Computed values

[r2SCAN+U] Cd4Zn7CoMo12O48 in No. 1 (remark: the magnetic order is undecided): maximum local moment m_max = 2.60 μB, μ_0M_s = 0.03 T, E(lowest non-FM order) − E(FM) = 0.0 meV per magnetic atom
[r2SCAN+U+rVV10] Fe3O3(OH)3·H2O in No. 19: maximum local moment m_max = 3.93 μB, μ_0M_s = 0.00 T, E(lowest non-FM order) − E(FM) = -157 meV per magnetic atom
[r²SCAN] VRhGa2 in No. 164: maximum local moment m_max = 1.31 μB, μ_0M_s = 0.00 T, abs((N_↑ − N_↓)/(N_↑ + N_↓)) at E_F = 0.00 %, E(lowest non-FM order) − E(FM) = -58 meV per magnetic atom
[r²SCAN] LiMnFeIrPt2 in No. 123 (remark: the magnetic order is undecided): maximum local moment m_max = 3.63 μB, μ_0M_s = 0.53 T, abs((N_↑ − N_↓)/(N_↑ + N_↓)) at E_F = 9 %, E(lowest non-FM order) − E(FM) = -119 meV per magnetic atom
[r²SCAN] Mg2Pd6Pt in No. 136 (remark: the magnetic order is undecided): maximum local moment m_max = 0.09 μB, μ_0M_s = 0.04 T, abs((N_↑ − N_↓)/(N_↑ + N_↓)) at E_F = 37 %, E(lowest non-FM order) − E(FM) = 1 meV per magnetic atom
[r²SCAN] MoCoPt2 in No. 59: maximum local moment m_max = 1.84 μB, μ_0M_s = 0.00 T, abs((N_↑ − N_↓)/(N_↑ + N_↓)) at E_F = 0.00 %, E(lowest non-FM order) − E(FM) = -17 meV per magnetic atom
[r2SCAN+rVV10] ZrCoNi2P in No. 59 (remark: the magnetic order is undecided): maximum local moment m_max = 2.02 μB, μ_0M_s = 0.43 T, abs((N_↑ − N_↓)/(N_↑ + N_↓)) at E_F = 32 %
[r2SCAN+U] Fe17Ti7O32 in No. 1: maximum local moment m_max = 3.96 μB, μ_0M_s = 1.13 T, E(lowest non-FM order) − E(FM) = -30 meV per magnetic atom
[HSE06+D3] CoMoF7 in No. 74: maximum local moment m_max = 2.60 μB, μ_0M_s = 0.00 T, E(lowest non-FM order) − E(FM) = -2 meV per magnetic atom
[r²SCAN] Mn3RuSi in No. 19: maximum local moment m_max = 3.65 μB, μ_0M_s = 0.00 T, abs((N_↑ − N_↓)/(N_↑ + N_↓)) at E_F = 0.00 %, E(lowest non-FM order) − E(FM) = -147 meV per magnetic atom
[r²SCAN] Mn2Ru2Al in No. 139: maximum local moment m_max = 3.45 μB, μ_0M_s = 0.00 T, abs((N_↑ − N_↓)/(N_↑ + N_↓)) at E_F = 0.00 %, E(lowest non-FM order) − E(FM) = -213 meV per magnetic atom
[r2SCAN+U] Co3F10 in P1 (remark: the magnetic order is undecided): maximum local moment m_max = 3.27 μB, μ_0M_s = 0.07 T, abs((N_↑ − N_↓)/(N_↑ + N_↓)) at E_F = 100 %, E(lowest non-FM order) − E(FM) = -43 meV per magnetic atom